diamond (Fd-3m structure) in which arsenic substitutes for 3.12% of the carbon atoms (5.5×10²¹ impurities per cubic centimeter), neutral dopants on a regular lattice, r2SCAN cell of the dopant-free crystal, SOC off by TASK on r²SCAN geometries (remark: not checked against measurements) -> number of free electrons per dopant 1
MgZnO2 (Pmc21) with 6.25% of the Zn sites occupied by Nb (1.3×10²¹ cm⁻³), neutral dopants arranged periodically in an ordered alloy, fixed undoped r2SCAN cell, without spin-orbit interaction by HSE06 on r²SCAN geometries (remark: not checked against measurements; one dopant per cell can't show mixed charge states) -> number of free electrons per dopant 1
BP (F-43m) with 3.12% of the B atoms replaced by Ge (1.3×10²¹ cm⁻³), neutral dopants on a regular lattice, r2SCAN cell of the dopant-free crystal, SOC off by HSE06 on r²SCAN geometries (remark: not checked against measurements) -> number of free electrons per dopant 1, calculated band gap of the undoped host 1.963 eV
C2/m β-Ga2O3 with 2.5% Ta substitution on the Ga sublattice (9.5×10²⁰ dopants/cm³), ordered neutral dopants, site CN = 6 (O neighbors), undoped-host lattice (r2SCAN), site sym. m, w/o SOC by r2SCAN (remark: not checked against measurements; one dopant per cell can't show mixed charge states) -> number of free electrons per dopant 1
MgZnO2 (Pmc21) with Ce on 6.25% of the Zn sites (1.3×10²¹ cm⁻³), ordered alloy, periodic array of neutral dopants, at the undoped r2SCAN lattice, no spin-orbit coupling by HSE06 on r²SCAN geometries (remark: not checked against measurements; one dopant per cell can't show mixed charge states) -> number of free electrons per dopant 1
α-Ga2O3 (R-3c) with Si on 1.56% of the Ga sites (6.5×10²⁰ cm⁻³), periodic array of neutral dopants, at the undoped r2SCAN lattice, no spin-orbit coupling by LAK on r²SCAN geometries (remark: not checked against measurements) -> number of free electrons per dopant 1
cubic SrTiO3 (Pm-3m) doped with W on 3.7% of the Ti sites (6.2×10²⁰ cm⁻³), neutral dopants on a regular lattice, r2SCAN cell of the dopant-free crystal, SOC off by r2SCAN (remark: not checked against measurements) -> number of free electrons per dopant 2
In2O3 (Ia-3) with I on 4.17% of the O sites (1.9×10²¹ cm⁻³), periodic array of neutral dopants, at the undoped r2SCAN lattice, no spin-orbit coupling by HSE06 on r²SCAN geometries (remark: not checked against measurements) -> number of free electrons per dopant 1, calculated band gap of the undoped host 2.587 eV